| crystal | symmetry | case | method | remark | energy difference ΔE with respect to the Pmm2 arrangement having 33% dissimilar-atom pairs [meV atom⁻¹] |
|---|---|---|---|---|---|
| Al6Rh2IrCo2Ru | Pmm2, #25 | Pmm2 order with 17% unlike pairs | hybrid DFT (HSE06) | doubtful: it includes the strain energy of another functional's geometry | -35.91 |